First-principles data

At the SevenNet-0 (machine-learned potential) level, a (100) slab of intermetallic Hf2Ni2Ga (space group P4/mbm, #127) (d_slab = 10.3 Å) shows a specific surface energy of 1.79 J/m². According to DFT (r2SCAN), a (110) slab of cubic Cs2NaAlF6 (space group Fm-3m, #225) (d_slab = 9.1 Å) has a specific surface energy of 0.43 J/m². At the DFT (r2SCAN) level, the (110) surface of CrCu8 (space group I4/mmm) (10.8 Å film) shows a specific surface energy of 1.72 J/m². At the PBEsol+SOC level, a (110) slab of LaUAs2 (lanthanum uranium arsenide) (space group P4/mmm, #123) (d_slab = 5.9 Å) shows a specific surface energy of 0.86 J/m². According to PET-OMat-S (machine-learned potential), a (001) slab of intermetallic W2Mo (space group Cmcm, #63) (d_slab = 6.7 Å) has a specific surface energy of 3.10 J/m². At the GAM level, the (10-11) surface of Au6Zn8Ga (space group R-3) (11.9 Å film) (remark: doubtful: it includes the strain energy of another functional's geometry) shows a specific surface energy of 0.67 J/m². At the HSEsol level, a (110) slab of M-type GdTaO4 (space group C2/c, #15) (d_slab = 14.4 Å) (remark: doubtful: it includes the strain energy of another functional's geometry) shows a specific surface energy of 1.17 J/m². According to DFT (r2SCAN), the (100) surface of Ag3Sn (space group Imm2) (4.7 Å film) has a specific surface energy of 0.70 J/m². At the hybrid DFT (HSE06) level, a (11-20) slab of Cs2K2HgSb2 (cesium potassium mercury antimonide) (space group R-3m, #166) (d_slab = 9.1 Å) shows a specific surface energy of 0.21 J/m². According to PET-OMAD-S (machine-learned potential), a (11-20) slab of Ge9C (space group R3m, #160) (d_slab = 7.8 Å) has a specific surface energy of 0.85 J/m². According to hybrid DFT (HSE06), the (100) surface of YHOSe (space group P21/m) (5.1 Å film) has a specific surface energy of 0.46 J/m². At the SevenNet-0 (machine-learned potential) level, the (010) surface of Ca2LaTaO6 (space group C2/m) (11.7 Å film) shows a specific surface energy of 0.78 J/m². According to DFT (r2SCAN), a (110) slab of intermetallic HfIrCuAl (space group F-43m, #216) (d_slab = 4.4 Å) has a specific surface energy of 1.81 J/m². According to DFT (PBEsol), a (001) slab of Sc2N (scandium nitride) (space group I41/amd, #141) (d_slab = 4.7 Å) has a specific surface energy of 1.34 J/m². According to MACE-MPA-0 (machine-learned potential), a (010) slab of intermetallic MnFe2Co8Ni (space group Cmm2, #35) (d_slab = 5.2 Å) has a specific surface energy of 2.65 J/m². At the DFT (PBEsol) level, a (010) slab of La3GeS2 (space group Immm, #71) (d_slab = 8.9 Å) shows a specific surface energy of 0.70 J/m². At the DFT (PBEsol) level, a (110) slab of SrAu2Ge2 (strontium gold germanide) (space group P4/nmm, #129) (d_slab = 6.7 Å) shows a specific surface energy of 0.91 J/m². According to DFT (PBEsol), a (110) slab of intermetallic Ta5W3 (space group P4/mmm, #123) (d_slab = 4.6 Å) has a specific surface energy of 2.98 J/m². At the r2SCAN+rVV10 level, a (100) slab of YMn2PN (space group Cmcm, #63) (d_slab = 7.1 Å) shows a specific surface energy of 1.96 J/m². According to PET-OMat-S (machine-learned potential), a (10-10) slab of intermetallic MgCu3Ga2 (space group P63/mmc, #194) (d_slab = 10.8 Å) has a specific surface energy of 1.16 J/m². According to SevenNet-0 (machine-learned potential), a (10-11) slab of Li2NbF6 (lithium niobium fluoride) (space group P-31m, #162) (d_slab = 12.5 Å) has a specific surface energy of 0.37 J/m². At the PET-OMat-S (machine-learned potential) level, the (001) surface of AuAg6Zn2 (space group C2/m) (9.5 Å film) shows a specific surface energy of 0.83 J/m². At the PET-OMat-S (machine-learned potential) level, a (11-20) slab of intermetallic RhCu2Al3 (space group P-3m1, #164) (d_slab = 4.2 Å) shows a specific surface energy of 1.27 J/m². At the PET-OMAD-S (machine-learned potential) level, a (110) slab of intermetallic HfNbIn (space group I4mm, #107) (d_slab = 17.5 Å) shows a specific surface energy of 1.74 J/m².